First-principles data

NbZr₂Hf₂S₁₀ (space group P3̄m1), neutral sulfur vacancy defect (VS) (site 3 of 5), relative to the pure elements, supercell of 45 atoms
functional: HSE06+D3(BJ)
remark: doubtful: it includes the strain energy of another functional's geometry
formation enthalpy: 4.94 eV

Ga₅InTe₃Se₃ (space group Cm), sheet, 1-layer-thick film
functional: rVV10
remark: doubtful
valence band maximum below the vacuum level: 5.35 eV

Cu₄RhTi (space group F4̄3m)
functional: PBEsol
mean density of states in a window of roughly ±0.4 eV centred on E_F: 0.633 states/eV per atom

Ir1 Si1 Ta1 (space group Pnma), Bi-for-Ir substitution, 1 out of 8
functional: LDA
remark: doubtful: it includes the strain energy of another functional's geometry
substitution energy E_sub: 6.96 eV

(1 0 0)-oriented In₂Ag₆Au₃ surface (space group C2/m), 8.7 Å slab
functional: r2SCAN
calculated VBM–CBM gap: 0.00 eV

Y₆SiSe₃S₂ (space group C2/m)
functional: PET-MAD-S 1.6 (machine-learned potential)
formation energy from the elements: -2.00 eV atom⁻¹

HgZn2SSe2 (space group Cm), Sb substituting for Se (next to 2 Hg and 2 Zn), 1 in 12
functional: r2SCAN
lattice parameter a: 13.57 Å
b-axis length: 3.980 Å
lattice parameter c: 5.846 Å
average distance from the dopant site to its 4 nearest neighbors: 2.643 Å
per-atom volume change ΔV/V_0: 1.020 %

Ir₄Mg₂SrSi₄ (space group I4̄2m), neutral magnesium vacancy defect (VMg), 33-atom supercell
functional: PBEsol
mean density of states in a window of roughly ±0.4 eV centred on E_F: 0.397 states/eV per atom

AlIn₂Sr₂ (space group C2/m), neutral strontium self-interstitial (Srᵢ), 30-atom supercell
functional: r²SCAN+SOC
mean density of states in a window of roughly ±0.4 eV centred on E_F: 0.367 states/eV per atom

Rh₅CoMo₂ (space group Amm2)
functional: r2SCAN
total magnetic moment per atom: 0.21 Bohr magnetons per atom

φ-In₂Ag (space group I4/mcm), gallium at the silver position (GaAg), sublattice concentration 1/8
functional: r²SCAN+rVV10
mean density of states in a window of roughly ±0.4 eV centred on E_F: 0.342 states/eV per atom

GaIn₂Pt₅ (space group Pbam)
functional: PET-OMat-S (machine-learned potential)
formation energy from the elements: -0.47 eV atom⁻¹

Al₃GaIn₂Sb₆ (space group P4̄m2), neutral antimony vacancy defect (VSb) (site 3 of 3), relative to the pure elements, supercell of 24 atoms
functional: LDA
remark: doubtful: it includes the strain energy of another functional's geometry
formation enthalpy: 3.02 eV

Al₂Ta₃ZrC₂ (space group P3m1), neutral aluminum self-interstitial (Alᵢ), 32-atom supercell
functional: mBEEF
mean density of states in a window of roughly ±0.4 eV centred on E_F: 0.292 states/eV per atom

La4RuIr (space group Cmmm), (100) surface, 9.4 Å film
functional: HSE06
work function: 2.55 eV

(112̄0)-oriented NiBaF₆ surface (space group R3̄m), 3.7 Å slab
functional: SG4
valence band maximum below the vacuum level: 7.87 eV

Ir₂LaB₂N (space group I4/mmm), phosphorus at the nitrogen position (PN), sublattice concentration 1/5
functional: r2SCAN
mean density of states in a window of roughly ±0.4 eV centred on E_F: 0.146 states/eV per atom

(0 1 0)-oriented Au₅Hf surface (space group C2/m), 7.9 Å slab
functional: HSE06
calculated VBM–CBM gap: 0.00 eV

CrSbS3 (space group Pnma), (001) surface, 18.8 Å film
functional: LDA
valence band maximum below the vacuum level: 4.87 eV

Ca2HfIr3 (space group P63/mmc)
functional: rMS-RPBEl
mean density of states in a window of roughly ±0.4 eV centred on E_F: 0.653 states/eV per atom

Co₆Ru (space group R3̄)
functional: r2SCAN
formation energy from the elements: 0.05 eV atom⁻¹

CdO (space group P3m1), indium at the cadmium position (InCd) (site 2 of 6), sublattice concentration 1/24
functional: HSE06
remark: doubtful: it includes the strain energy of another functional's geometry
substitution energy E_sub: -1.15 eV

(101̄0)-oriented Al₂Co₃Mo₃ surface (space group R32), 8.0 Å slab
functional: optB88-vdW
work function: 4.38 eV

Y₃Se₂ (space group P3̄m1), tellurium at the selenium position (TeSe), sublattice concentration 1/14
functional: r2SCAN
lattice parameter a: 3.937 Å
lattice parameter c: 10.01 Å
average distance from the dopant site to its 6 nearest neighbors: 3.030 Å
per-atom volume change ΔV/V_0: 1.264 %

Nb₂TaSiC₄ (space group P3m1), boron at the carbon position (BC) (next to 3 Nb and 1 Si), sublattice concentration 1/16
functional: r²SCAN-L
substitution energy E_sub: 0.65 eV

Mo₃TiGe₈ (space group Pm)
functional: r2SCAN
density: 7.958 g/cc
average nearest-neighbor distance: 2.599 Å
lattice parameter a: 6.398 Å
b-axis length: 3.444 Å
lattice parameter c: 8.681 Å
cell angle beta (conventional cell): 90.09 °

Sc5Sb4S (space group I4/mmm)
functional: PET-MAD-S 1.6 (machine-learned potential)
elastic stiffness constant C44: 22.75 GPa
ν_VRH: 0.276
longitudinal wave velocity of the polycrystalline aggregate: 4.743 km s⁻¹
speed of sound (shear waves, polycrystal): 2.637 km s⁻¹
Debye temperature (elastic): 302.7 K

Al₄Ga₂N₃As₃ (space group P3m1), tellurium at the arsenic position (TeAs) (next to 1 Al and 3 Ga), sublattice concentration 1/9
functional: TASK
mean density of states in a window of roughly ±0.4 eV centred on E_F: 0.099 states/eV per atom

TaNbGe₂Sb₂ (space group P4mm)
functional: PET-OMat-S (machine-learned potential)
V/N: 19.5 Å3/atom

(3 1 1)-oriented Ra₂Si surface (space group Fm3̄m), 9.7 Å slab
functional: HSE06
calculated VBM–CBM gap: 0.00 eV

CoRh₃Ti₄ (space group P4/mmm), vanadium at the titanium position (13-fold site), sublattice concentration 1/16
functional: r2SCAN
mean density of states in a window of roughly ±0.4 eV centred on E_F: 0.849 states/eV per atom
spin polarization ratio near the Fermi energy: 11.09 %
largest local magnetic moment (spin contribution): 1.633 μ_B

Zr2Rh2In (space group P4/mbm), (100) surface, 3.7 Å film
functional: HSE06
work function: 3.59 eV